First-principles data

Within HSE06 ΔSCF on r²SCAN+rVV10 geometries, a surface O atom (bonded to Si, and to Ga of the adsorbate; 1.2 Å below the adsorbate-free surface's top heavy atom; one of 2 alike) beside the adsorbed product of the step O-H* + O-GaMe2* → (O)2GaMe* + CH4 (earlier: GaMe3 binds at O-H and loses Me as CH4) on amorphous SiO2 with 4.1 OH per nm² (coverage 0.69 per nm²) (remark: its lab check passed, but had no case like this; one small patch, and a learned potential made the glass; the surface is metastable, as it has a lower form; the product may have lower forms) is found to have a core-level O 1s binding energy (from the vacuum level of the adsorbate-free surface, calibrated to one measured line) of 537.01 eV and a core-level O 1s binding-energy shift (relative to the substrate's own line) of -1.16 eV.